First-principles data

Q: What does GGA-PBEsol give for the (001) surface of Al2Cu [P2/m] (13.2 Å film)?
A: The surface energy γ is 1.09 J/m².

Q: What does PET-OMat-S (machine-learned potential) give for a (100)-oriented D022 CrNi₃ surface (5.2 Å film) (remark: not the ground state)?
A: The surface energy γ is 2.61 J/m².

Q: What does r²SCAN give for a (110)-oriented AlRu₂Ti surface [#123] (10.7 Å film)?
A: The surface energy γ is 2.59 J/m².

Task: estimate the MACE-MPA-0 (machine-learned potential) result for a (010)-oriented As₂CrV surface [#26] (12.3 Å film).
Answer: surface energy γ 1.67 J/m²

Task: estimate the r²SCAN+D3(BJ)-ATM result for a (010)-oriented NbO₈Sc₂Ta surface [#65] (6.9 Å film).
Answer: surface energy γ 0.64 J/m²

Q: What does MACE-MPA-0 (machine-learned potential) give for a (010)-oriented Si₄TaW surface [#65] (15.9 Å film)?
A: The surface energy γ is 2.02 J/m².

Task: estimate the GGA-PBEsol result for the (0001) surface of hcp Pd [P63/mmc] (4.6 Å film).
Answer: surface energy γ 1.59 J/m²
In the lab, Pd (fcc, Fm-3m) shows a mean surface energy of 2.1 J/m².

Task: estimate the PET-MAD-S 1.6 (machine-learned potential) result for a (101)-oriented IrZr₂ surface [#140] (8.5 Å film).
Answer: surface energy γ 1.91 J/m²

Task: estimate the rigid-ion Morse (force field) result for a (110)-oriented rocksalt magnesia surface (13.5 Å film).
Answer: surface energy γ 2.02 J/m²
Experiment gives MgO (Fm-3m) a mean surface energy of 0.957 J/m² (surface free energy, from surface enthalpy and entropy, powder heat capacity calorimetry).

Task: estimate the r²SCAN result for a (11-20)-oriented CMoNTa surface [#187] (10.8 Å film).
Answer: surface energy γ 1.41 J/m²

Q: What does PET-OMat-S (machine-learned potential) give for a (100)-oriented Cu₂Ge₂La surface [#139] (8.5 Å film)?
A: The surface energy γ is 1.21 J/m².

Task: estimate the GGA-PBE result for a (100)-oriented O₄TiV surface [#65] (9.8 Å film).
Answer: surface energy γ 0.55 J/m²

Q: What does revPBE+D3(BJ) give for the (10-10) surface of wurtzite GaN [P63mc] (5.5 Å film) (remark: doubtful: it includes the strain energy of another functional's geometry)?
A: The surface energy γ is 2.14 J/m².

Q: What does GGA-PBEsol give for the (0001) surface of α-quartz SiO2 [P3221] (10.9 Å film)?
A: The surface energy γ is 2.38 J/m².
In experiments on SiO2 (quartz, P3121), the mean surface energy is 0.78 J/m² (powder).

Task: estimate the MACE-MPA-0 (machine-learned potential) result for a (111)-oriented surface of iron (Fe) [#225] (17.7 Å film).
Answer: surface energy γ 2.41 J/m²
In the lab, Fe (Im-3m) shows a mean surface energy of 2.1 J/m² (generally measured just below the melting point).

Q: What does rigid-ion Morse (force field) give for a (110)-oriented BaO₂Sr surface [#123] (8.2 Å film)?
A: The surface energy γ is 0.54 J/m².

Q: What does GGA-PBEsol give for a (11-20)-oriented surface of tungsten mononitride (WN) [#186] (5.8 Å film)?
A: The surface energy γ is 1.68 J/m².

Q: What does GGA-PBE give for a (11-20)-oriented A-type yttria surface [#164] (11.0 Å film)?
A: The surface energy γ is 1.38 J/m².
Experiment gives Y2O3 (cubic, Ia-3) a mean surface energy of 1.66 J/m² (surface enthalpy).

Q: What does GGA-PBE give for the (111) surface of PbF2 [Fm-3m] (13.8 Å film)?
A: The surface energy γ is 0.19 J/m².

Q: What does PET-OMat-S (machine-learned potential) give for the (10-10) surface of ScHfSi [P63/mmc] (4.0 Å film)?
A: The surface energy γ is 1.34 J/m².

Q: What does GGA-PBE give for a (11-20)-oriented C₄MoSi₃ surface [#156] (4.7 Å film)?
A: The surface energy γ is 2.25 J/m².

Q: What does GGA-PBEsol give for a (010)-oriented Al₄AsP₃ surface [#8] (7.8 Å film)?
A: The surface energy γ is 0.92 J/m².

Q: What does GGA-PBEsol give for a (110)-oriented surface of barium tungstate (BaWO₄) [#141] (5.7 Å film)?
A: The surface energy γ is 0.38 J/m².

Task: estimate the r²SCAN result for the (100) surface of TiSiO4 [C2/m] (8.9 Å film).
Answer: surface energy γ 1.08 J/m²